First-principles data

Formula, System, Functional, Remark, Fermi level above the 4H-SiC VBM at which charge states +1 and -1 have equal formation energy [eV]
Si-site vacancy in the interface region of SiO2 on a 4H-SiC(11-20) substrate, "in 4H-SiC, 6.8 Å from interface 1, site coordinated by 4 C", HSE06, one site in one model; a metastable level; the defect moves or rebonds away from this site; this method missed its lab check, 2.13